Simulation summary

formula & symmetry & case & theory & remark & result \\
\hline
surface reaction SiI$_3$_ads → SiI$_2$_ads + I_ads on NiSi(010) terminated by both Ni and Si atoms (axis convention b < a < c) & - & - & harmonic transition-state theory on rev-vdW-DF2 & this method missed its lab check on barriers; an adsorbate has partly split & log10 k$_{fwd}$ (s⁻¹) at 200 °C 10.4; log10 k$_{fwd}$ (s⁻¹) at 300 °C 10.7; log10 k$_{fwd}$ (s⁻¹) at 400 °C 10.9 \\
hydroxylated β-Ga$_2$O$_3$(010) surface (5.8 terminal OH nm⁻², 5.8 bridging OH nm⁻²) & - & reaction O-H* + AlMe3 → O-AlMe2* + CH4 (first ligand exchange), lateral cell area of 1.37 nm² & rev-vdW-DF2//r2SCAN+rVV10 & r2SCAN+rVV10 missed its lab check on barriers & forward reaction barrier from the adsorbed state 0.46 eV; transition state energy with respect to the isolated reactants -0.85 eV; ΔE‡_rev (adsorbed products) 2.09 eV \\
wz-AlN:Be,Si with 25% Be and 25% Si as percentages of all cation sites & - & stress-free, single Al$_{24}$Be$_{12}$Si$_{12}$N$_{48}$ special quasirandom structure, collective polarization reversal through the hexagonal-BN-like intermediate & LDA & not checked against measurements & energy barrier for polarization reversal 325.7 meV per formula unit; energy offset of the reversed-polarization state from the starting state, without dopant migration 4.5 meV per formula unit; spontaneous polarisation along c, taken as half the switched charge 148.6 μC/cm2 \\
hydroxylated wurtzite ZnO(10-10), with 3.0 terminal OH, 3.0 bridging OH and 3.0 H2O per nm² & - & surface O atom (bonded to H and Zn, and to Ti of the adsorbate; accepting an H bond from O; 0.1 Å above the adsorbate-free surface's top heavy atom) beside the adsorbed product of the step O-H* + TiCl4 → O-TiCl3* + HCl, coverage 0.75 per nm² & r2SCAN ΔSCF on r2SCAN+rVV10 geometries & its lab check passed, but had no case like this; the product may have lower forms & E$_B$(O 1s) (adsorbate-free surface E$_{vac}$ = 0, calibrated to one experimental line) 536.39 eV; O 1s binding energy shift relative to the substrate peak 1.44 eV; initial-state part of BE(O 1s) − BE(substrate O 1s) 0.27 eV; final-state term of ΔE$_B$(O 1s) relative to the substrate peak 1.17 eV \\
zinc blende gallium arsenide & F$\bar{4}$3m & Au-on-Ga substitution ($\mathrm{Au_{Ga}}$), charge +1, spin 3/2, about C3v symmetry, nucleus: Ga with 4 As at 2.45 to 2.47 Å, 4.04 Å from the atom with the most spin, mean of 3 alike & DD-PBE0 on HSE06 geometries & the ground state is unsure; the isotropic part lacks core polarization & ⁶⁹Ga isotropic hyperfine coupling -5.45 MHz; ⁶⁹Ga anisotropic hyperfine parameter b (A∥ = a + 2b) 1.81 MHz \\
the reaction Rh(CH2CHCHCH2)(Cp)* → Rh(CH2CHCCH2)(Cp)* + H* on Rh(211) precovered with 7.9 O per nm² & - & 1.78 nm² cell & harmonic transition-state theory on RPBE//rev-vdW-DF2 & the surface itself rearranges; the layer rearranges into a higher form than its reference, and a lower one may exist; may be too fast, as any rise to the separated fragments isn't counted & log10 of the unblocked reaction probability per gas-surface encounter at 300 °C (no blocking by the layer) -16.8 \\
hafnium carbide & Fm$\bar{3}$m & interstitial In diffusion & r²SCAN & not checked against measurements & 3D migration barrier 2.91 eV; formation energy of the highest transition state for In migration, referenced to bulk In 12.97 eV; energy of the true interstitial relative to the lowest-energy configuration, in which it occupies a host site 1.28 eV; diffusion barrier between interstitial sites, excluding paths that rest on a host atom's site 1.62 eV \\
ruthenium & Fm$\bar{3}$m & stretched along [110], otherwise unconstrained & GGA-PBEsol & - & σ$_{true}$ at 1% tensile strain 5.00 GPa; σ$_{true}$ at 2.5% tensile strain 11.7 GPa \\